Compound & Space group & System & Functional & Remark & Result \\
\hline
intermetallic KBaHgBi & F$\bar{4}$3m & - & r2SCAN+D3(BJ) & - & hole effective mass m$_h$* harmonically averaged over directions 0.404 m_e \\
Ga2Te2S3 & C2/m & - & BEEF-vdW & doubtful & hole effective mass m$_h$* harmonically averaged over directions 0.244 m_e \\
cesium beryllium arsenide (Cs$_4$BeAs$_2$) & R$\bar{3}$m & - & r²SCAN & - & hole effective mass m$_h$* harmonically averaged over directions 1.305 m_e; modulus of rigidity (Hill average) 6.10 GPa; Young's modulus E in the Hill approximation 15.96 GPa; C11 23.40 GPa; C12 11.49 GPa; C13 5.80 GPa \\
Sc$_3$AlAs$_4$S$_{16}$ & I$\bar{4}$ & - & MVS & - & hole effective mass m$_h$* harmonically averaged over directions 2.863 m_e \\
Na$_2$GaBO$_4$ & I$\bar{4}$ & - & PBEsol & - & hole effective mass m$_h$* harmonically averaged over directions 2.686 m_e; modulus of rigidity (Hill average) 48.88 GPa; Young's modulus E in the Hill approximation 126.5 GPa; C11 214.7 GPa; C12 47.86 GPa; C13 85.18 GPa \\
rhombohedral CrCl3 & R-3 & sheet, 1 layer & rev-vdW-DF2 & - & hole effective mass m$_h$* harmonically averaged over directions 3.189 m_e; largest local spin magnetic moment μ$_{spin}$ 2.843 μ_B \\
CdInGaSiAs$_4$ & I$\bar{4}$ & - & PBEsol & doubtful: the gap is so narrow that the bands may be inverted & hole effective mass m$_h$* harmonically averaged over directions 0.053 m_e \\
CsBrClF & P6$_3$mc & - & PBEsol & doubtful & hole effective mass m$_h$* harmonically averaged over directions 4.254 m_e \\
silver gallium aluminum oxide (Ag$_2$GaAlO$_4$) & I$\bar{4}$ & - & LDA & doubtful: the gap is so narrow that the bands may be inverted & hole effective mass m$_h$* harmonically averaged over directions 2.494 m_e \\
K$_2$Sr$_2$Ge$_2$O$_7$ & P$\bar{3}$ & - & mBEEF & doubtful & hole effective mass m$_h$* harmonically averaged over directions 4.630 m_e \\
Na$_3$Sr$_3$AsSb$_2$ & P$\bar{6}$2m & - & PBEsol & - & hole effective mass m$_h$* harmonically averaged over directions 0.215 m_e \\
MgSnSi$_2$O$_6$ & R3 & two-dimensional (2D) nanosheet, layer count 3 & HSE06+D3 & doubtful & hole effective mass m$_h$* harmonically averaged over directions 7.356 m_e \\
CdAl$_4$SbAs$_2$PSe & Pm & - & PBEsol & - & hole effective mass m$_h$* harmonically averaged over directions 0.297 m_e; mixing enthalpy with respect to Pm CdAl$_4$SbAs$_3$Se and Pm CdAl$_4$SbP$_3$Se -0.578 meV per atom \\
CsRb3Li2Sb2 & Pm & - & PBEsol & - & hole effective mass m$_h$* harmonically averaged over directions 2.008 m_e; highest zone-center phonon frequency of the computed cell 435.7 cm^-1; 50th-percentile optical transition energy 2.682 eV; mixing enthalpy with respect to Cmcm Cs$_2$LiSb and Cmcm Rb$_2$LiSb 2.6 meV per atom \\
PdP$_2$S$_6$ & C2 & two-dimensional (2D) nanosheet, layer count 3 & r2SCAN+D3(BJ) & - & hole effective mass m$_h$* harmonically averaged over directions 0.708 m_e \\
SrGe$_2$I$_3$Br$_3$ & Cm & - & r2SCAN+rVV10 & - & hole effective mass m$_h$* harmonically averaged over directions 0.983 m_e; mixing enthalpy with respect to C2/m SrGe$_2$Br$_6$ and C2/m SrGe$_2$I$_6$ 1.961 meV per atom \\